Computed values

formula	case	theory	remark	result
gas-phase conversion of InCl₃ to In(PH₂)Cl₂ via protonolysis by PH₃ with release of HCl	-	ωB97M-V//ωB97X-D3(BJ)	this method missed its lab check on activation energies	activation enthalpy at 298 K (from separated reactants, singlet path) 60.0 kJ/mol
gas-phase conversion of TaI₅ to TaBrI₄ via protonolysis by HBr with release of HI	-	PW6B95-D3(BJ)//ωB97X-D3(BJ)	the same calculation in ωB97M-V missed its lab check on activation energies	activation enthalpy at 298 K (from separated reactants, singlet path) 2.1 kJ/mol
the gas-phase protolysis Ta(OH)F4 + H2O → Ta(OH)2F3 + HF	-	ωB97M-V//ωB97X-D3(BJ)	this method missed its lab check on activation energies; the saddle lies below the separated products	activation enthalpy at 298 K (from separated reactants, singlet path) 9.7 kJ/mol
gas-phase addition MoO2Br2 + SiCl(CH3)3 → MoO(Si(CH3)3(O))Br2Cl	-	PBE0-D3(BJ)//ωB97X-D3(BJ)	not checked against measurements	activation enthalpy at 298 K (from separated reactants, singlet path) 82.3 kJ/mol
the gas-phase protolysis Ru(acac)2(CO)2 + HCl → Ru(acac)Cl(CO)2 + Hacac	Hacac: acetylacetone (enol), acac: acetylacetonate	r²SCAN-D4//ωB97X-D3(BJ) (ωB97X-V for some structures)	the same calculation in ωB97M-V missed its lab check on activation energies	activation enthalpy at 298 K (from separated reactants, singlet path) 70.7 kJ/mol
gas-phase protolysis Sc(Me-amd)3 + N2H4 → Sc(Me-amd)2(NH2NH) + HMe-amd	HMe-amd: N,N'-dimethylacetamidine, Me-amd: N,N'-dimethylacetamidinate	PBE0-D3(BJ)//ωB97X-D3(BJ)	the same calculation in ωB97M-V missed its lab check on activation energies; the saddle lies below the separated products	activation enthalpy at 298 K (from separated reactants, singlet path) -34.7 kJ/mol
gas-phase protolysis W((CH3)3CN)2(N(CH3)2)2 + CH3OH → W((CH3)3CN)2(N(CH3)2)(CH3O) + HN(CH3)2	-	PW6B95-D3(BJ)//ωB97X-D3(BJ)	the same calculation in ωB97M-V missed its lab check on activation energies	activation enthalpy at 298 K (from separated reactants, singlet path) 6.5 kJ/mol
gas-phase conversion of Ta(CH₃)₃(NH₂)Cl to Ta(CH₃)₃(NH₂)₂ via protonolysis by NH₃ with release of HCl	-	r²SCAN-D4//ωB97X-D3(BJ)	the same calculation in ωB97M-V missed its lab check on activation energies; the saddle lies below the separated products; a lower saddle may exist	activation enthalpy at 298 K (from separated reactants, singlet path) 50.0 kJ/mol
formation of Si(OCH₂)(OCH₃)₃ and CH₄ from Si(OCH₃)₄ and CH₃ via gas-phase abstraction	-	ωB97M-V//ωB97X-D3(BJ)	this method missed its lab check on activation energies	activation enthalpy at 298 K (from separated reactants, doublet path) 43.5 kJ/mol
bimolecular gas-phase exchange Pt(CH₃)Cl(CO)₂ + Al(CH₃)₃ → Pt(CH₃)₂(CO)₂ + Al(CH₃)₂Cl	-	r²SCAN-D4//ωB97X-D3(BJ)	not checked against measurements	activation enthalpy at 298 K (from separated reactants, singlet path) -23.8 kJ/mol
gas-phase abstraction Ru(cod)(CO)3 + O → Ru(cyclo[CH2CH2CHCHCH2CHCHCH])(CO)3 + OH	cod: 1,5-cyclooctadiene	PBE0-D3(BJ)//ωB97X-D3(BJ)	the same calculation in ωB97M-V missed its lab check on activation energies; the saddle lies below the separated products	activation enthalpy at 298 K (from separated reactants, triplet path) -97.8 kJ/mol
formation of Ta(CH₃O)₄(HCHO) and NH₃ from Ta(CH₃O)₅ and NH₂ via gas-phase abstraction	-	r²SCAN-D4//ωB97X-D3(BJ)	the same calculation in ωB97M-V missed its lab check on activation energies	activation enthalpy at 298 K (from separated reactants, doublet path) -53.3 kJ/mol